DFT results

orthorhombic Mg3ZnO4 (space group Cmmm)
functional: rigid-ion Morse (force field)
energy difference ΔE with respect to the R-3m phase: 0.45 meV/atom